Computed values

- monoclinic Au3 Cu7 (C2/m): PET-MAD-S 1.6 (machine-learned potential) (remark: without LO-TO splitting) top optical phonon 208 cm⁻¹
- C22H32Te4 (P-1): r2SCAN+D3(BJ)-ATM (remark: without LO-TO splitting) top optical phonon 3111 cm⁻¹
- Sr2Ni3ZnGa4 (P-4m2): r2SCAN (remark: without LO-TO splitting) top optical phonon 215 cm⁻¹
- orthorhombic Pt5 Si3 (Pbam): PET-OMAD-S (machine-learned potential) (remark: without LO-TO splitting) top optical phonon 449 cm⁻¹